Simulation summary

ullmannite-type IrBiSe, -0.8% uniaxial deformation along [111] by GLLB-SC → hole mass (harmonic mean over directions) 0.303 m_e
MgRh2Zn3Si2 (P3m1) by HSE06 → calculated band gap 0.0 eV
orthorhombic GaAl3P2As2 (Amm2, no. 38), biaxial ε_∥ = -1.6%, (010) plane by PBEsol → energy relative to the unstrained cell 5.629 meV/atom, mean in-plane stress, positive in tension -2.640 GPa
Mn2Fe3Pt3 (R-3m), on the lattice of Mn2Fe3Co3 by r2SCAN → net magnetic moment 2.1 μB per atom
rhombohedral In2Al3AsP4 (R3m, no. 160), biaxial ε_∥ = +0.8%, (0001) plane by MACE-MPA-0 (machine-learned potential) → volume 24 Å³ per atom
monoclinic CrTeBr (C2/m, no. 12) by TPSSh → net magnetic moment 1.0 μB per atom
tetragonal ScCo2Ga2 (I4/mmm, no. 139) by PET-OMat-S (machine-learned potential) → formation energy -0.3 eV per atom
MnCo3Al2 (P4/mmm) by SevenNet-l3i5 (machine-learned potential) → lowest optical phonon at the zone centre (negative if imaginary) 123.4 cm⁻¹